Calculated properties

Calculations on Ag5Pb2O6 (P-31m) with DFT (PBE) yield a theoretical E_g of 0.00 eV. In the lab, Ag5Pb2O6 (P-31m) shows a band gap of 0 eV (a metal, no gap).
With SCAN, we obtain for monoclinic Al3CuNi2 (Pm, No. 6) (+1.5% (100) biaxial strain) a theoretical E_g of 0.00 eV.